Calculated properties

At the GGA-PBE level, SnSi2O6 (C2) shows a lattice constant a of 9.363 Å, a lattice constant b of 4.964 Å, a lattice constant c of 5.766 Å, a density of 3.357 g/cm³, a mean distance to the nearest neighbour of 1.669 Å and a β of the conventional cell of 90.74 °.